DFT results

We ran BEEF-vdW on TaPt in Pmma (remark: without LO-TO splitting) and found that its ω_max(Γ) is 170 cm-1. When TiZr3Ni4 in #47 is calculated with PET-OMat-S (machine-learned potential) (remark: without LO-TO splitting), the ω_max(Γ) is 247 cm-1. We ran PET-OMat-S (machine-learned potential) on TiNi5 in #194 (remark: without LO-TO splitting) and found that its ω_max(Γ) is 438 cm-1. We ran DFT-PBEsol on Mo5Ni2 in #12 (remark: without LO-TO splitting) and found that its ω_max(Γ) is 261 cm-1. We ran MEAM (force field) on Fe6CoNi3 in #99 (remark: without LO-TO splitting) and found that its ω_max(Γ) is 268 cm-1. We ran DFT-PBEsol on Ru (ruthenium) (+1.6% equibiaxial strain in (0001)) (remark: without LO-TO splitting) and found that its ω_max(Γ) is 268 cm-1. When Nb4O5 in #87 is calculated with MACE-MPA-0 (machine-learned potential) (remark: without LO-TO splitting), the ω_max(Γ) is 456 cm-1. We ran rev-vdW-DF2 on Ti2SnSe6 in #162 (remark: without LO-TO splitting) and found that its ω_max(Γ) is 273 cm-1. When Hf2ZrGeSe8 in Cmmm is calculated with SevenNet-l3i5 (machine-learned potential) (remark: without LO-TO splitting), the ω_max(Γ) is 228 cm-1. We ran DFT-PBEsol on InAlB2P4 in #121 (remark: without LO-TO splitting) and found that its ω_max(Γ) is 649 cm-1. When YbAu2 in #191 is calculated with PET-OMat-S (machine-learned potential) (remark: without LO-TO splitting), the ω_max(Γ) is 145 cm-1. When Ba2PdTe in #166 is calculated with DFT-PBEsol (remark: without LO-TO splitting), the ω_max(Γ) is 113 cm-1.